First-principles data

Compound & Space group & Case & Theory & Theoretical band gap [eV] \\
\hline
PdNiAuIn2 & P3m1 & (11-20) surface, 4.4 Å film & HISS & 0.00 \\